DFT results

diamond cubic Si (space group Fd-3m), interstitial Rh, net spin 2 μB at charge +1 and 1 μB at charge 0 | DD-r2SCAN + one-dimensional multiphonon theory with HSE06 coupling (remark: from an extrapolated curve; such values missed their lab check badly, and real capture can be far faster) | direct multiphonon capture cross-section at 300 K (hole capture at charge 0): 9.1e-15 cm²
baddeleyite-type hafnia, Y on the Hf site, overall spin moment 1 μB when the defect charge is 0, 0 μB when it is -1 | HSE06 + one-dimensional multiphonon theory (remark: the same atoms are lower as another defect; the host also self-traps holes; from an extrapolated curve; near or past the s-wave limit, so it only shows fast capture; such values missed their lab check badly, and real capture can be far faster) | direct multiphonon capture cross-section at 300 K (hole capture at charge -1): 2.5e-13 cm² | direct multiphonon capture cross-section at 150 K (hole capture at charge -1): 2.4e-13 cm² | direct multiphonon capture cross-section at 450 K (hole capture at charge -1): 2.5e-13 cm² | direct multiphonon capture coefficient at 300 K (hole capture at charge -1): 1.7e-06 cm³/s | activation energy of the capture cross-section near 300 K (hole capture at charge -1): 0.00 eV
4H-SiC (space group P63mc), vacancy of C next to a vacancy of C, on the quasi-cubic site of C and the quasi-cubic site of C, net spin 1 μB at charge +1 and 0 μB at charge 0 | DD-r2SCAN + one-dimensional multiphonon theory with HSE06 coupling (remark: from an extrapolated curve; other routes probably dominate; such values missed their lab check badly, and real capture can be far faster) | direct multiphonon capture cross-section at 300 K (electron capture at charge +1): 7.2e-20 cm² | direct multiphonon capture cross-section at 300 K (hole capture at charge 0): 3.8e-22 cm²
gallium nitride, complex of Sc on the Ga site and a Ga monovacancy, overall spin moment 1 μB when the defect charge is -2, 0 μB when it is -3 | HISS + one-dimensional multiphonon theory with HSE06 coupling (remark: from an extrapolated curve; other routes probably dominate; such values missed their lab check badly, and real capture can be far faster) | direct multiphonon capture cross-section at 300 K (hole capture at charge -3): 2e-23 cm²
β-silicon nitride, Ta on the Si site, overall spin moment 1 μB when the defect charge is 0, 0 μB when it is -1 | HISS + one-dimensional multiphonon theory with HSE06 coupling (remark: the spin is unsure; a lower electronic state was found; depends on where the coupling is taken; such values missed their lab check badly, and real capture can be far faster) | direct multiphonon capture cross-section at 300 K (electron capture at charge 0): 4.1e-15 cm²
alpha-quartz silica (space group P3_221), Si monovacancy, spin state with total moment 0 μB for defect charge 0 and 1 μB for defect charge -1, metastable form of the defect at charge -1 | HSE06 + one-dimensional multiphonon theory (remark: a lower electronic state was found; one charge is never the lowest (negative U); one vibration describes it poorly; from an extrapolated curve; such values missed their lab check badly, and real capture can be far faster) | direct multiphonon capture cross-section at 300 K (electron capture at charge 0): 4.2e-15 cm² | direct multiphonon capture cross-section at 150 K (electron capture at charge 0): 4.3e-15 cm² | direct multiphonon capture cross-section at 450 K (electron capture at charge 0): 4.9e-15 cm² | direct multiphonon capture coefficient at 300 K (electron capture at charge 0): 7e-08 cm³/s | activation energy of the capture cross-section near 300 K (electron capture at charge 0): 0.01 eV
sapphire (aluminum oxide), Fe on the Al site, spin state with total moment 4 μB for defect charge +1 and 5 μB for defect charge 0, metastable form of the defect at charge +1 | DD-r2SCAN + one-dimensional multiphonon theory with HSE06 coupling (remark: from an extrapolated curve; other routes probably dominate; such values missed their lab check badly, and real capture can be far faster) | direct multiphonon capture cross-section at 300 K (hole capture at charge 0): 6.4e-19 cm²
IGZO (space group P2/m), Os on the Ga site, cation-ordered structure, total magnetic moment 2 μB for q = +1 and 3 μB for q = 0 | HSE06 + one-dimensional multiphonon theory (remark: a lower electronic state was found; such values missed their lab check badly, and real capture can be far faster) | direct multiphonon capture cross-section at 300 K (hole capture at charge 0): 6.3e-23 cm² | direct multiphonon capture cross-section at 150 K (hole capture at charge 0): 3.2e-24 cm² | direct multiphonon capture cross-section at 450 K (hole capture at charge 0): 9.4e-22 cm² | direct multiphonon capture coefficient at 300 K (hole capture at charge 0): 5.1e-16 cm³/s | activation energy of the capture cross-section near 300 K (hole capture at charge 0): 0.16 eV
zinc-blende Si0.5Ge0.5, N on the Si site, atomically ordered alloy, net magnetization 0 μB/cell (q = +1), 1 μB/cell (q = 0) | r2SCAN + one-dimensional multiphonon theory with HSE06 coupling (remark: other routes probably dominate; such values missed their lab check badly, and real capture can be far faster) | direct multiphonon capture cross-section at 300 K (hole capture at charge 0): 5.9e-23 cm²
aluminum nitride, C at an interstitial site, spin state with total moment 1 μB for defect charge -1 and 0 μB for defect charge -2, metastable form of the defect at charge -2 | DD-r2SCAN + one-dimensional multiphonon theory with HSE06 coupling (remark: such values missed their lab check badly, and real capture can be far faster) | direct multiphonon capture cross-section at 300 K (electron capture at charge -1): 2.9e-17 cm²
m-zirconium dioxide, Hg on the Zr site, overall spin moment 1 μB when the defect charge is -1, 0 μB when it is -2 | DD-r2SCAN + one-dimensional multiphonon theory with HSE06 coupling (remark: one charge is never the lowest (negative U); the carrier changes its orbital on the way; the host also self-traps holes; from an extrapolated curve; other routes probably dominate; near or past the s-wave limit, so it only shows fast capture; depends on where the coupling is taken; such values missed their lab check badly, and real capture can be far faster) | direct multiphonon capture cross-section at 300 K (hole capture at charge -2): 1.3e-15 cm²